Simulation summary

## bare Pd(111), ordered monolayer of the thiol C4H10S (R-SH → RS* + ½ H2, R = butyl)
optB88-vdW on rev-vdW-DF2 geometries results
remark: not checked against measurements; r2SCAN+rVV10's magnetism here may be an artefact; a small difference, which magnifies errors
incremental reaction energy per added molecule (3.81 → 4.36 nm⁻², negative if exothermic): -1.3 eV
incremental reaction energy per added molecule (4.36 → 5.09 nm⁻², negative if exothermic): -1.3 eV

## Pnma NiSi(010) ∥ TaN(0001) (WC-type, Ta-terminated) coincidence interface with B on an Si site, A = 1.42 nm² per solute, coincidence lattice of 5:19 surface meshes, azimuthal rotation 7.4°, TaN strained by 3.5% and -3%
PBEsol results
remark: the same calculation in r2SCAN missed its lab check; an idealized interface, with no sites tried inside the TaN; the conductor would break within itself first
effect of solute on work of separation, per solute atom, Rice-Wang (positive = cohesion-enhancing, negative = embrittling), NiSi-side fracture surface carrying the solute: -0.13 eV

## orthorhombic molybdenum nitride (MoN) (Pnma), lanthanum diffusion via vacancies, substituting for Mo, with an Mo vacancy partner, cell setting b < c < a, rich conditions bounded by the elemental phases or by spontaneous vacancy formation, other compounds neglected
RPBE on r2SCAN geometries results
remark: the same calculation in r2SCAN missed its lab check; the perfect host can distort, which makes this less sure; a structure wasn't relaxed in its final electronic state; diffusion in real samples may be far faster
Q with thermal equilibrium vacancies (Mo-rich limit): 2.34 eV
Q with thermal equilibrium vacancies (N-rich limit): 1.90 eV

## cubic gallium arsenide (GaAs) (F-43m), As-site O at the As core of the 90° Lomer dislocation, Burgers vector 1/2⟨110⟩, line along ⟨110⟩, glide plane (001), core structure: 5/7 ring, one defect per 16.0 Å of line
r²SCAN results
remark: not checked against measurements; the crystal between the cell's cores is strongly sheared
charge transition level ε(+1/-1) in the bulk, relative to the VBM: 0.72 eV